Computed values

[the free ion's multiplets] Ba₃Sm₄O₉ [R3, No. 146]: effective magnetic moment of the free f ion at room temperature = 1.6 μB
[the free ion's multiplets] Cm2Zr2O7 [Fd-3m]: effective magnetic moment of the free f ion at room temperature = 7.7 μB